DFT results

formula, space group, case, theory, result
La₃AlTe₆, Cmc2₁, -, HSE06 hybrid DFT, theoretical smallest direct gap 1.92 eV
Be₂Al, Fd-3m, -, r2SCAN meta-GGA, mass density 2.41 g/cm³; E_compound − E_competing phases 67 meV per atom; cohesive energy per atom 3.67 eV/atom; total DOS at the Fermi energy 0.28 per eV per atom
NaAgCu₂O₄, C2/m, "temperature: 300, mass of: Ag, mass: 23.0", "Boltzmann equation in r²SCAN+U, with Ag's mass set to 23", "κ_C/(κ_P + κ_C) at room temperature (phonon BTE, r2SCAN+U, mass substitution on one element) 2.79 %; four-phonon scattering fraction for heat-carrying phonons at room temperature (BTE, r2SCAN+U, one element's mass changed) 15.6 %; Λ_50 at room temperature (phonon BTE, r2SCAN+U, mass of one element changed) 16.0 nm; κ_L along a at room temperature (r2SCAN+U BTE, one element's mass changed) 2.72 W m-1 K-1; b-axis κ_L at room temperature (r2SCAN+U, phonon BTE, one element's mass altered) 31.91 W m-1 K-1; r²SCAN+U Boltzmann transport lattice thermal conductivity κ_lat along c at room temperature with one element assigned a different mass 3.74 W m-1 K-1"
TiRhPt₆BeSi, I4mm, -, r2SCAN meta-GGA, net magnetization 0.00 μB/atom